First-principles data

Task: estimate the DFT-PBEsol result for mawsonite Cu6Fe2SnS8 (+3% biaxial strain in the (001) plane, other dimensions held) (remark: not the ground state).
Answer: density of states within about 0.4 eV of the Fermi level 0.462 states/eV per atom, spin polarisation near the Fermi level 26.93 %, largest spin moment on one atom 2.257 μB, energy relative to the unstrained cell 16.42 meV/atom and mean in-plane stress, positive in tension 4.867 GPa

Task: estimate the SevenNet-0 (machine-learned potential) result for rhombohedral Ga5P2BiSb2 in R3m.
Answer: lowest optical phonon at the zone centre (negative if imaginary) 27.21 cm⁻¹

Task: estimate the PBEsol+DMFT result for tetragonal Fe-Au compound FeAu7 in I4/mmm.
Answer: calculated band gap 0.00 eV

Q: What does SOGGA11 give for TaVCo3Cu in R3m?
A: The density of states within about 0.2 eV of the Fermi level is 1.464 states/eV per atom.